Computed values

c-silicon, substitutional zinc, charge -2
functional: r2SCAN meta-GGA
remark: such values missed their lab check; one k-point can split like atoms by about 0.3 eV; the frozen core may make Si's shifts 10 to 20% too large
initial-state Si 2p binding-energy shift from the perfect crystal (mean over 4 atoms 2.3 Å from the defect's centre): -1.26 eV
initial-state Si 2p binding-energy shift from the perfect crystal (mean over 11 atoms 3.8 Å from the defect's centre): -0.65 eV